Computed values

SiHCl₃ adsorbed on the CO-precovered Si-terminated NiSi₂(111) surface (7.8 CO/nm²), slab area 1.15 × 10⁻¹⁴ cm² per cell
functional: r2SCAN+rVV10//rev-vdW-DF2
remark: the same calculation in rev-vdW-DF2 missed its lab check on clean surfaces; the surface itself rearranges; the layer rearranges into a lower form than its reference; the layer is metastable
chemisorption or physisorption energy (negative if bound): -0.47 eV
E_ads − E_ads(clean surface), positive if weaker: -0.06 eV

monoclinic HfO2 (space group P21/c), S on O's site next to Sc on Hf's site, charge +3, on the O site with 3 Hf at 2.04 to 2.14 Å
functional: r2SCAN
Bader charge on a single O atom at 3.7 Å from the defect centre: -1.34 e
Bader charge on a single Hf atom at 3.8 Å from the defect centre: 2.62 e
Bader charge on a single O atom at 5.0 Å from the defect centre: -1.32 e